First-principles data

A sheet of InGa3Se3S was studied in BLYP, where its EA equals 3.83 eV.